DFT results

formula  space group  case  method  remark  result
Fe-Co-Pd compound Fe₂CoPd  P4/mmm  (110) face, t_film = 3.9 Å  DFT (LDA)  -  near-Fermi-level density of states (DOS, window half-width ≈ 0.2 eV) 0.947 states/eV per atom; spin polarisation near the Fermi level -63.72 %; largest atomic spin magnetic moment 2.857 Bohr magnetons
wurtzite AlAs  P63mc  neutral Al vacancy, 72-atom cell  DFT-PBEsol  doubtful  total spin magnetic moment of the cell 0.250 Bohr magnetons; largest atomic spin magnetic moment 0.042 Bohr magnetons
η-AuSn₄  Ccce  (001) face, t_film = 6.5 Å  optB88-vdW  doubtful  near-Fermi-level density of states (DOS, window half-width ≈ 0.2 eV) 0.588 states/eV per atom
NaBaInGa2P4  P-42m  -  PET-MAD-S 1.6 (machine-learned potential)  -  formation energy per atom -0.3 eV atom⁻¹
TaWS₃Te  P3m1  -  rev-vdW-DF2  -  formation energy per atom -0.8 eV atom⁻¹
Mg-Sn compound Mg₃Sn  -  (0001)-oriented slab, roughly 10 Å in thickness, outermost Mg sites occupied by In  DFT (LDA)  doubtful  near-Fermi-level density of states (DOS, window half-width ≈ 0.2 eV) 0.484 states/eV per atom
SnGeSe₄  P2/m  -  PET-OMat-S (machine-learned potential)  doubtful: it includes the strain energy of another functional's geometry  formation energy per atom -0.2 eV atom⁻¹
Mg₆P₃BrCl₂  R32  -  DFT-PBEsol  -  m_e* 0.26 m_e
BiSbSe3  -  neutral Se vacancy (next to 2 Bi and 1 Sb) in a sheet, 20-atom cell  HSE06@PBE  -  electron affinity 4.6 eV
MoP2  Cmc21  -  DFT (r2SCAN)  -  formation energy per atom -0.6 eV atom⁻¹
MoTe2  P21/m  sheet, 1 layer  MACE-MPA-0 (machine-learned potential)  doubtful: it includes the strain energy of another functional's geometry  formation energy per atom -0.3 eV atom⁻¹
Ga₂AsSb  P3m1  (112̄0) face, t_film = 6.3 Å  DFT (r2SCAN)  -  average nearest-neighbour interatomic distance 2.486 Å; geometric slab thickness excluding atomic radii 4.832 Å; shortest nearest-neighbor distance 2.409 Å